HSE06 with spin-orbit coupling where it matters, at 300 K run on ordered In0.875Al0.125As [#216] finished: hole density-of-states effective mass (HSE06) = 0.74 m₀
HSE06 with spin-orbit coupling where it matters, at 300 K run on InHgCuTe3 [#20], carriers: holes finished: hole density-of-states effective mass (HSE06) = 0.37 m₀